When Cd$_{2}$Se$_{7}$Zn$_{5}$ (space group R3m) is calculated with r²SCAN, the hole conductivity effective mass (directional harmonic mean) is 0.337 mₑ.